DFT results

compound; space group; case; functional; remark; result
Fe2Ir; Cmcm; -; DFT (r2SCAN); not the ground state; "density of states within about 0.2 eV of the Fermi level 1.515 states/eV per atom; spin polarisation near the Fermi level -13.82 %; largest spin moment on one atom 2.606 μB"
L12 Ir₃Zr; -; under an applied pressure of 2 GPa; hybrid DFT (HSE06); -; "density of states within about 0.2 eV of the Fermi level 0.473 states/eV per atom; mean Fermi velocity 6.464 10⁵ m/s; shear modulus (Hill average) 195.6 GPa; Young's modulus (Hill average) 485.2 GPa; elastic constant C11 502.0 GPa; elastic constant C12 215.5 GPa"
NiFe2Se4; C2/m; -2.25% biaxial strain in the (001) plane; DFT (PBEsol); -; "density of states within about 0.2 eV of the Fermi level 0.762 states/eV per atom; spin polarisation near the Fermi level -0.72 %; largest spin moment on one atom 0.720 μB; energy relative to the unstrained cell 9.944 meV/atom; mean in-plane stress, positive in tension -4.691 GPa"
AlInAsSb; P4/mmm; lattice fixed to that of InGaAsSb; DFT (PBEsol); -; "density of states within about 0.2 eV of the Fermi level 0.565 states/eV per atom; mean Fermi velocity 7.230 10⁵ m/s"